DFT results

V2RhPt [P4/mmm] / DFT (r2SCAN) / normalized volume derivative of the magnetic moment, (V/M)(dM/dV) 7.40 / bulk modulus (K) 221 GPa
Sn2SiS4 [Cm] / r2SCAN+rVV10 / Bader partial charge averaged over Sn sites 1.08 e / Bader partial charge averaged over Si sites 2.67 e / Bader partial charge averaged over S sites -1.21 e